| Formula | Symmetry | Method | Spin magnetisation [T] |
|---|---|---|---|
| ScFe₅Ga₇ intermetallic | Imm2 | r²SCAN + SOC | 0.71 |
| vanadium gallium arsenide (V₆GaAs) | Pm-3 | r²SCAN + SOC | 0.13 |
| EuAl₂S₄ (europium thioaluminate) | Cccm | r²SCAN + SOC | 0.50 |
| gallium chromium sulfide (GaCr₄S₈) | F-43m | r²SCAN + SOC | 0.53 |
| VCoNiAl intermetallic | F-43m | r²SCAN + SOC | 0.73 |
| potassium sodium gadolinium chloride (K₂NaGdCl₆) | Fm-3m | r²SCAN + SOC | 0.28 |
| MgFeRh2 | P4/mmm | r²SCAN + SOC | 0.93 |
| chromium manganese boride (Cr₃Mn₃B₄) | Amm2 | r²SCAN + SOC | 0.91 |